Formula  Symmetry  Case  Method  Remark  Result
Ni3Bi2Te2  C2/m  (001) surface, 11.5 Å film  r2SCAN+rVV10  -  average DOS within approximately ±0.2 eV of the Fermi level 0.608 states/eV per atom
In1 La1 Mg1 Zn2  #119  -  r2SCAN+D4+SOC  -  average DOS within approximately ±0.2 eV of the Fermi level 0.509 states/eV per atom
Nb4AlC2As  P-6m2  -  AM05  -  average DOS within approximately ±0.2 eV of the Fermi level 0.373 states/eV per atom
B11 TiAg  P4/nmm  -  HISS  doubtful  average DOS within approximately ±0.2 eV of the Fermi level 0.241 states/eV per atom; average Fermi velocity 6.699 10⁵ m/s
Mo4 Nb1 Ta2 Ti1(11-20)  #166  thickness t = 6.8 Å  r²SCAN  -  average DOS within approximately ±0.2 eV of the Fermi level 1.021 states/eV per atom
Ta11 W1(010)  #65  thickness t = 13.9 Å  r2SCAN+SOC  -  average DOS within approximately ±0.2 eV of the Fermi level 1.248 states/eV per atom
Cu2Al3  P-3m1  (11-20) surface, 6.1 Å film  HISS  doubtful  average DOS within approximately ±0.2 eV of the Fermi level 0.196 states/eV per atom
Al2 Mo1(001)  #63  thickness t = 9.2 Å  HISS  -  average DOS within approximately ±0.2 eV of the Fermi level 0.406 states/eV per atom
Co1 Ge2 Nd1(001)  #63  thickness t = 4.1 Å  GGA-PBEsol  doubtful  average DOS within approximately ±0.2 eV of the Fermi level 1.959 states/eV per atom
Mn1 Pd4 Ti3(110)  #123  thickness t = 6.5 Å  r²SCAN  doubtful  average DOS within approximately ±0.2 eV of the Fermi level 0.727 states/eV per atom; spin polarization near the Fermi level -19.38 %; maximum local spin moment 3.748 μB
Zr8Cu  I4/mmm  -  r2SCAN+SOC  -  average DOS within approximately ±0.2 eV of the Fermi level 1.233 states/eV per atom
In1 Sn2 Y2(100)  #127  thickness t = 3.9 Å  GGA-PBEsol  doubtful  average DOS within approximately ±0.2 eV of the Fermi level 0.975 states/eV per atom